| Formula | Case | Theory | Isotropic ¹³C hyperfine coupling constant [MHz] | Dipolar ¹³C hyperfine coupling constant T (A∥ = a_iso + 2T) [MHz] | Atomic spin population (Voronoi partitioning) [electrons] |
|---|---|---|---|---|---|
| 4H-SiC | O-vacancy pair (O(C)–V(Si)), 4H polytype, charge 0, spin 1, on the hexagonal site of C and the quasi-cubic site of Si, about Cs symmetry, nucleus: C with 3 Si at 1.82 to 1.84 Å, with the most spin, mean of 2 alike | DD-PBE0 on HSE06 geometries | 57.4 | 24.0 | 0.553 |